Calculated properties

formula; space group; method; volume per atom [Å^3/atom]
MgBe2Se3; Cmc21; HSEsol; 19
Ta2MnB2; P4/mbm; r²SCAN+rVV10; 11